Computed values

| formula | space group | case | theory | remark | result |
|---|---|---|---|---|---|
| ZrGeTe | P4/nmm | - | DFT-PBEsol | without LO-TO splitting | maximum zone-center phonon frequency (no LO-TO splitting) 238 cm^-1 |
| CsRbTe2 | Pmc21 | - | PET-OMat-S+D3(BJ) (machine-learned potential) | without LO-TO splitting | maximum zone-center phonon frequency (no LO-TO splitting) 160 cm^-1 |
| In2ScY2 | Immm | - | TM | doubtful: it includes the strain energy of another functional's geometry | E_form -0.43 eV per atom |
| ZnNi3 | Pm-3m | keeping the Ni3Al lattice | DFT-r2SCAN | - | lowest Γ-point phonon frequency excluding acoustic modes (imaginary reported as negative) 188.7 cm^-1 |
| Ti6CN5 | P-3m1 | - | r2SCAN+SOC | - | E_form -1.81 eV per atom |
| ordered Rb0.5Na2.5P | P3m1 | - | DFT-r2SCAN | - | E_form -0.41 eV per atom |
| GaRhIrSc | F-43m | - | BEEF-vdW | - | electronic density of states near the Fermi level (within about 0.2 eV) 0.204 states/eV per atom; Fermi velocity averaged over the Fermi surface 4.210 10⁵ m/s; Hill shear modulus 72.31 GPa; Young's modulus (Voigt–Reuss–Hill average) 190.2 GPa; C11 241.2 GPa; C12 136.1 GPa |
| InCdTi10 | C2/m | -1% strain applied along the [100] axis | HSE12 | - | electronic density of states near the Fermi level (within about 0.4 eV) 0.614 states/eV per atom |
| ordered Hg0.25Zn0.75Se0.5Te0.5 | R3m | -1% strain applied along the [1-100] axis | DFT-PBEsol | - | lowest Γ-point phonon frequency excluding acoustic modes (imaginary reported as negative) 19.37 cm^-1 |
| CuGeP2 | I-42d | -1% biaxial strain parallel to (001) | DFT-r2SCAN | - | cell parameter a 5.271 Å; c-axis length 10.62 Å; crystal density 4.461 g/cm³; average nearest-neighbor distance 2.265 Å; minimum first-shell coordination distance d_min of Ge 2.337 Å; d_max from Ge to its first coordination shell 2.337 Å |
| Sn2SiC | P3m1 | - | DFT-r2SCAN | doubtful | electronic density of states near the Fermi level (within about 0.2 eV) 0.390 states/eV per atom |
| Nb3TaSbN3 | Cm | - | DFT-PBEsol | without LO-TO splitting | maximum zone-center phonon frequency (no LO-TO splitting) 614 cm^-1 |
| RhSi2 | I4/mcm | - | DFT-r2SCAN | - | V/N 14.0 Å^3/atom |
| In6N5As | P31m | - | DFT-PBEsol | - | Hill shear modulus 45.12 GPa; Young's modulus (Voigt–Reuss–Hill average) 119.7 GPa; C11 178.4 GPa; C12 88.25 GPa; C13 75.53 GPa; C33 199.7 GPa |
| SbS | P-3m1 | under +1.5% shear between [11-20] and [0001] | r2SCAN+D3(BJ) | - | average nearest-neighbor distance 2.730 Å; minimum first-shell coordination distance d_min of Sb 2.663 Å; d_max from Sb to its first coordination shell 2.901 Å |
| Ti3Ge | Cmcm | - | DFT-PBEsol | without LO-TO splitting | maximum zone-center phonon frequency (no LO-TO splitting) 290 cm^-1 |